Computed values

PBE0 with 34% exact exchange run on Mg3As2Cl12 [No. 143], share: 34 finished: PBE0 gap (34% EXX) = 6.54 eV